Simulation summary

At the rev-vdW-DF2 level, CHOH on Ir(111) with 7.8 preadsorbed CO per nm² (surface cell area 1.03 nm²) (remark: the layer rearranges into a higher form than its reference, and a lower one may exist) shows a shortest bond from adsorbate C to surface Ir of 1.92 Å, a C-H bond length within the adsorbate of 1.10 Å, a C-O bond length within the adsorbate of 1.31 Å and a O-H bond length within the adsorbate of 0.99 Å.